HISS gives Rb2I2Br3Cl in R3m (remark: doubtful: it includes the strain energy of another functional's geometry) a ΔE<sub>mix</sub> vs. R-3m RbIBr<sub>2</sub> and R-3m RbICl<sub>2</sub> of 2.638 meV/atom.